Simulation summary

| Formula | Symmetry | System | Theory | Result |
|---|---|---|---|---|
| PdAuSn₈ | P2/c | 2 + 2 superlattice | r²SCAN | average bond length from Au to its 8 closest atoms 2.897 Å; average bond length from Pd to its 8 closest atoms 2.812 Å |
| Y₄CdAuZn₂ | P2/m | 2 + 2 superlattice | r²SCAN | average bond length from Au to its 8 closest atoms 3.093 Å; average bond length from Cd to its 8 closest atoms 3.205 Å |